First-principles data

Calculations on Sn on Ga's site next to a vacancy of Ga in zinc-blende GaAs (space group F-43m) (charge 0, spin 1, about Cs symmetry, nucleus: As with 3 Ga at 2.44 to 2.46 Å, 3.71 Å from the atom with the most spin, mean of 2 alike) with DFT-HSE06 (remark: probably depends on the cell's size; the isotropic part lacks core polarization; in a test radical the isotropic part was over 25% off the all-electron value) yield an isotropic ⁷⁵As hyperfine coupling a of 200 MHz and an axial ⁷⁵As hyperfine coupling b (A∥ = a + 2b) of 54.6 MHz.